With PBE+D3(BJ), we obtain for willemite-II silicon nitride [I-43d] (remark: doubtful: it includes the strain energy of another functional's geometry) a total energy with respect to the P31c structure of 54.09 meV/atom.